Au2P (Fd-3m) by PBE => ΔE_f 0.62 eV per atom
tetragonal Ruddlesden-Popper Sr3Hf2O7 by SevenNet-l3i5 (machine-learned potential) => average volume per atom 15.0 Å³ per atom
MgZn5O6 (P-4m2), +1.5% [100] uniaxial strain, lateral dimensions fixed by GLLB-SC => calculated E_g 2.57 eV
Cr3C2N (P-62m), (0001) plane strained biaxially by -0.8% by AM05 (remark: doubtful) => calculated E_g 0.00 eV